Computed values

chromous phosphate (Cr3(PO4)2) (space group P21/c) | r2SCAN+U | magnetic moment: 0.0 μB/atom
CuGaHg2Se4 (space group I-4) | r²SCAN | magnetic moment: 0.0 μB/atom
Cu3NbO4 (space group I-42m) | r²SCAN | magnetic moment: 0.0 μB/atom
Ti4SiC2 (space group P63/mmc) | r²SCAN | magnetic moment: 0.0 μB/atom
GeNZr2 (space group P63/mmc) | r²SCAN | magnetic moment: 0.0 μB/atom
Pt3Rh2Se10 (space group P-3m1) | r2SCAN+rVV10 | magnetic moment: 0.0 μB/atom
GeS2 (space group P21/c) | HSE06+D3 | magnetic moment: 0.0 μB/atom
Nb4O32PbSr23 (space group Cm) | r²SCAN | magnetic moment: 0.0 μB/atom
ScIrSi2 (space group Pnma) | r²SCAN | magnetic moment: 0.0 μB/atom
CuInSeS (space group I212121) | r2SCANh | magnetic moment: 0.0 μB/atom
Ca2HgSe5Zn2 (space group I-4m2) | r2SCAN+rVV10 | magnetic moment: 0.0 μB/atom
GaIr2Y2 (space group C2/c) | r²SCAN | magnetic moment: 0.0 μB/atom
Co2GeIn (space group Fm-3m) | r²SCAN | magnetic moment: 0.4 μB/atom
perovskite bismuth indate (space group Pna21) | r2SCAN+rVV10 | magnetic moment: 0.0 μB/atom
Zr3AuS (space group Cmcm) | r2SCAN+rVV10 | magnetic moment: 0.0 μB/atom
FeNiPt2 (space group P4/mmm) | r²SCAN | magnetic moment: 1.3 μB/atom
Hf7O32SiSn8 (space group Fmmm) | r2SCANh | magnetic moment: 0.0 μB/atom
C15Mg32Sn (space group Im-3m) | HSE | magnetic moment: 0.0 μB/atom
Ga3MgTi5 (space group P63/mcm) | r²SCAN (remark: the magnetic order is undecided) | magnetic moment: 0.0 μB/atom
Ba3Ca4Sn4 (space group Immm) | r2SCAN+rVV10 | magnetic moment: 0.0 μB/atom
AuLi6Tl (space group R-3m) | r2SCAN+rVV10 | magnetic moment: 0.0 μB/atom
Cu3KSe2 (space group C2/m) | r²SCAN | magnetic moment: 0.0 μB/atom
Ba3Ta4O12F2 (space group R-3m) | r²SCAN | magnetic moment: 0.0 μB/atom
O5Pb2U (space group P21/c) | r2SCAN+rVV10 | magnetic moment: 0.0 μB/atom